{"formula": "zircon-type calcium chromate", "case": "biaxially strained by -0.75% in the (001) plane", "xc": "PBE", "frequency of the lowest Γ-point optical mode (negative values denote imaginary frequencies) [cm⁻¹]": 71.93, "mean high-frequency relative permittivity": 3.585, "n_avg (long-wavelength limit, mean over directions)": 1.893, "optical birefringence (extraordinary minus ordinary)": 0.111}